With HSE06 on r2SCAN geometries, we obtain for a Zn atom (bonded to 4 O; 3.01 Å from the defect) at interstitial H (charge -1; as H on metal; nearest metals Zn at 1.7 Å, In at 1.9 Å, In at 2.8 Å, Zn at 3.0 Å and Zn at 3.2 Å) in amorphous multicomponent oxide with In, Ga and Zn cations in a mole ratio of 3:1:2 (remark: such values missed their lab check; a learned potential made the glass; usually not the lowest form at this charge; includes a lasting rearrangement of the glass) a quadrupole coupling C_Q of ⁶⁷Zn of -14.5 MHz.
Calculations on the reaction CH2NH2* → CHNH2* + H* on Ru(10-15) with rev-vdW-DF2 (remark: not checked against measurements) yield a reaction energy (each species adsorbed separately) of -0.01 eV.
Calculations on the reaction SiH3Cl(g) → SiH2Cl* + H* (dissociative adsorption) at the two atoms of the upper terrace's last dimer (bare Si and bare Si) on adsorbate-free Si(001)-2×1 with SB steps in the rebonded configuration (4.73 nm² cell) with transition-state theory on r2SCAN+rVV10 (remark: this method missed its lab check on barriers; the steps were kept buckled, though a level form with spins is lower in some methods) yield a log10 of the rate of crossing the barrier in s⁻¹ (from the gas at 1 Torr, per free site, 400 °C) of 3.1, a log10 of the rate of crossing the barrier in s⁻¹ (from the gas at 1 Torr, per free site, 600 °C) of 2.8, a log10 of the rate of crossing the barrier in s⁻¹ (from the gas at 1 Torr, per free site, 800 °C) of 2.7, a log10 of the rate of crossing the barrier in s⁻¹ (from the gas at 1 Torr, per free site, 1000 °C) of 2.6, a log10 of the rate constant of crossing the barrier in s⁻¹ (from the adsorbed state, 400 °C) of 10.7 and a log10 of the rate constant of crossing the barrier in s⁻¹ (from the adsorbed state, 600 °C) of 10.8.
Calculations on the reaction [C5H7O2]* + Mo(NtBu)2(NMe2)2 → NMe2* + [C5H7O2]Mo(NtBu)2(NMe2) (Mo(NtBu)2(NMe2)2 = bis(tert-butylimido)bis(dimethylamido)molybdenum) at a full inhibitor layer of acetylacetone (enol) (bound by Hacac + OH* → C5H7O2* + H2O; 3.6 per nm²) on a-Al<sub>2</sub>O<sub>3</sub> slab with 7.2 surface OH per nm² (1.11 nm² cell) with r2SCAN+rVV10 (remark: not checked against measurements; a lower path may exist; from a constrained structure, not a true saddle; one patch of a glass that a learned potential made; the slab has a lower form) yield a transition-state energy (relative to the separated reactants) of 5.34 eV.
With r2SCAN ΔSCF, we obtain for the Vac<sub>N</sub>–Mg<sub>Al</sub> pair in wurtzite AlN (space group P6<sub>3</sub>mc, No. 186) (charge 0, atom: Al with 3 N at 1.87 to 1.89 Å, 1.9 Å from the defect) (remark: such values missed their lab check, which had only other elements) a core-level Al 2p binding-energy shift (relative to the perfect crystal) of 0.19 eV, an initial-state part of the Al 2p shift (relative to the perfect crystal) of 0.61 eV and a final-state (screening) part of the Al 2p shift (relative to the perfect crystal) of -0.42 eV.
With HSE06-D3//r2SCAN+rVV10, we obtain for (2,4-dimethylpentadienyl)(ethylcyclopentadienyl)ruthenium adsorbed on amorphous SiO2 with 2.1 OSiMe3 and 2.1 OH per nm² (coverage 0.69 per nm², intact) (remark: not checked against measurements; distant slab atoms move, so it may depend on the cell's size; one small patch, and a learned potential made the glass; the surface is metastable, as it has a lower form) an adsorption energy (negative if bound) of -0.92 eV.
With rev-vdW-DF2, we obtain for an adlayer of NH2 on Al-terminated Al3Ti(110) (1.4 nm² cell) (remark: not checked against measurements; the surface itself rearranges) a mean formation energy per adsorbate (8.6 per nm², against NH3(g) and H2(g)) of -0.79 eV, a mean formation energy per adsorbate (10.0 per nm², against NH3(g) and H2(g)) of -0.76 eV and a mean formation energy per adsorbate (11.4 per nm², against NH3(g) and H2(g)) of -0.73 eV.
Calculations on gaseous WO2Br2 (name: dibromodioxotungsten) with ωB97X-D3(BJ) yield a Hirshfeld charge on the W atom of 0.71 e, a Hirshfeld charge on each O atom of -0.29 e and a Hirshfeld charge on each Br atom of -0.06 e.
Calculations on perovskite CaTiO3 ((001) film clamped to the lattice of SrRuO3, space group Pmn21, pseudocubic axes a ≤ b, single domain at 0 K and fixed strain) with DFT-PBEsol (remark: the same calculation in r2SCAN+rVV10 missed its lab check; the cell is polar, so this may be a frozen ferroelectric's response; r2SCAN+rVV10 overestimates undoped CaTiO3's permittivity) yield a lowest principal static permittivity of 41.7, a middle principal static permittivity of 57.1 and a highest principal static permittivity of 67.8.
Calculations on O atom adsorbed on Mo(110) at a CO precoverage of 12.5 nm⁻² (1.12 nm² cell) with rev-vdW-DF2 yield a net Bader charge on the adsorbate of -1.00 e, a work function change on adsorption of 0.32 eV and a highest harmonic wavenumber of the adsorbate of 544 cm-1.
With CCSD(T)//ωB97X-D3(BJ), we obtain for the gas-phase dissociative electron attachment e⁻ + C6H5Br → C6H4Br⁻ (SMILES Brc1[c]cccc1) + H (parent molecule: bromobenzene) (remark: not checked against measurements) a thermochemical threshold energy at 0 K of 3.04 eV.
Calculations on polar orthorhombic (Pca21) Hf0.5Zr0.5O2 with Y on 6.25% of the cation sites and compensating vacancies on 1.56% of the O sites ((111) film at -3% biaxial strain, one quasi-random Hf15Zr15Y2O63 cell, uniform polarization reversal with the polar and spacer layers swapping roles) with HSE06 on r2SCAN+rVV10 geometries (remark: not checked against measurements) yield a switching barrier of 30.6 meV per formula unit.
Calculations on wurtzite Al<sub>0.75</sub>Sc<sub>0.25</sub>N in which Be replaces 8.33% of the cations and O replaces 8.33% of the anions (stress-free, one quasi-random Al32Sc12Be4N44O4 cell, single domain) with DFT-HSE06 (remark: not checked against measurements) yield a piezoelectric constant e33 of 2.35 C/m², a piezoelectric constant e31 of -0.57 C/m², a piezoelectric constant e15 of -0.22 C/m² and a piezoelectric constant e31,f of a clamped film of -1.78 C/m².
Calculations on C15 Be<sub>2</sub>Cu (r2SCAN structure) with LAK yield a mean Fermi velocity of 9.37 ×10⁵ m/s.
With r2SCAN+rVV10, we obtain for the reaction Si-C + NH3 → Si-NH2 + H-C of one molecule with one Si-C bond in H-containing amorphous SiOCN (11 at.% H, simulated as Si<sub>40</sub>O<sub>40</sub>N<sub>18</sub>C<sub>10</sub>H<sub>14</sub>) (at one 1.86 Å bond picked as typical, with the attacked Si bonded to 2 O, 1 N and 1 C, and the leaving C to 2 H and 2 Si at angles of 109°, 110° and 112° to the bond, with the molecule beside it, before it reacts) (remark: the glass is a bond-switching model) a Bader charge of the attacked Si of 3.12 e, a Bader charge of the leaving C of -1.47 e, a Bader charge of the molecule's N of -1.23 e and a Bader charge of the transferred H of 0.43 e.
Calculations on the He-graphene system (single atom, defect-free sheet, no substrate) with r2SCAN+rVV10 (remark: r2SCAN+rVV10 missed its lab check on the few such cases measured) yield an energy relative to the free gas (at the transition state for passing through) of 10.39 eV, an adsorption energy (in its physisorption well, negative if bound) of -0.018 eV and a barrier to pass through the sheet from its physisorption well of 10.41 eV.
With LAK on r2SCAN geometries, we obtain for a Ga atom (neighbours O at 1.83, 1.84, 1.86 and 1.87 Å; H at 2.14 Å; nearest metal Ga at 3.20 Å; 2.14 Å from the defect) at interstitial H (charge 0; as H on metal; nearest metals Ga at 2.0 Å, Ga at 2.1 Å, Ga at 2.3 Å, Ga at 2.5 Å and Ga at 3.0 Å) in a-GaZnO (Ga:Zn = 5:1) (remark: a learned potential made the glass; this form is never the stable one in HSE06) a net s spin on the atom (in its PAW sphere) of -0.005 electrons, a net p spin on the atom (in its PAW sphere) of -0.007 electrons and a net d spin on the atom (in its PAW sphere) of 0.003 electrons.
Calculations on interstitial H near the interface of SiO2 on Si(111) (0.1 Å into the amorphous SiO2 from interface 2, bonded to 2 Si at charge +1, bonded to 1 Si at charge -1) with DFT-HSE06 (remark: one site in one model; this method missed its lab check) yield an effective correlation energy U (charge 0) of -0.08 eV.
Calculations on CHCHCHCHCH on the silicon-terminated (021) surface of C49-phase TiSi<sub>2</sub> (lattice parameters a < c < b) with r2SCAN+rVV10//rev-vdW-DF2 (remark: the same calculation in rev-vdW-DF2 missed its lab check) yield a formation energy (against CH4(g) and H2(g)) of 5.76 eV.
Calculations on an In atom (bonded to 5 O; 3.51 Å from the defect) at interstitial H (charge -1; as H on metal; nearest metals In at 1.8 Å, In at 1.9 Å, Ga at 2.8 Å, In at 3.4 Å and Ga at 3.5 Å) in amorphous multicomponent oxide with In, Ga and Zn cations in a mole ratio of 2:1:1 with DFT-r2SCAN (remark: not checked against measurements; a learned potential made the glass; usually not the lowest form at this charge; without the cell's charged background, about 0.2 eV higher per unit of positive charge; with the core hole its sign may differ) yield an initial-state In 1s binding-energy shift (relative to its element's mean in the defect-free film) of -0.11 eV and an initial-state In 1s binding-energy shift (relative to the same atom without the defect) of 0.10 eV.
Calculations on an O atom (neighbours Zn at 1.86 Å (which has 3 O), Ga at 1.87 Å (4 O), Ga at 1.91 Å (4 O); 2.46 Å from the defect) at an O vacancy (charge 0; the missing O was bonded to 2 Ga and 2 Zn; nearest metals Ga at 1.4 Å, Zn at 1.6 Å, Zn at 2.3 Å, Ga at 2.4 Å and Zn at 3.5 Å) in amorphous InGaZnO<sub>4</sub> with HSE06 ΔSCF on r2SCAN geometries (remark: not checked against measurements; a learned potential made the glass) yield a core-level O 1s binding-energy shift (relative to its element's mean in the defect-free film) of 0.99 eV.
Calculations on N substituting for one Si atom at a depth of 4.2 Å in Si-terminated RhSi(011) (MnP structure) (axes b < a < c, N relaxes off the site) with RPBE on rescaled rev-vdW-DF2 geometries (remark: the same calculation in rev-vdW-DF2 missed its lab check on pure metals) yield a substitution energy (N taken from gaseous NH3 minus 3/2 H2, Si returned to solid Si) of 4.92 eV.
Calculations on the point defect Ta<sub>W</sub> in Si<sub>2</sub>W (space group I4/mmm, No. 139) with RPBE on r2SCAN geometries (remark: not checked against measurements; may not be converged with the cell's size) yield a solution energy (against bulk Ta and bulk W) of -0.25 eV.
Calculations on Ga<sub>5</sub>Pd (space group I4/mcm, No. 140) (r2SCAN structure) with LAK yield a ballistic conductance per area (across the (001) plane) of 0.516 ×10¹⁵ S/m², a ballistic conductance per area (across the (100) plane) of 0.251 ×10¹⁵ S/m², a ballistic conductance per area (across the (110) plane) of 0.241 ×10¹⁵ S/m², a ballistic conductance per area (across the (101) plane) of 0.369 ×10¹⁵ S/m² and a ballistic conductance per area (across the (111) plane) of 0.333 ×10¹⁵ S/m².